Crystal & Symmetry & Theory & Result \\
\hline
orthorhombic Ag$_3$NbTe$_2$S$_2$ & Cmm2 & r2SCAN+rVV10 & average Bader volume of Ag 23.2 Å3; average Bader volume of Nb 15.2 Å3; average Bader volume of Te 41.9 Å3; average Bader volume of S 29.7 Å3 \\
monoclinic cesium indium hydride (Cs$_3$In$_2$H$_4$) & C2/c & r2SCAN+rVV10 & average Bader volume of Cs 42.6 Å3; average Bader volume of In 42.8 Å3; average Bader volume of H 14.1 Å3 \\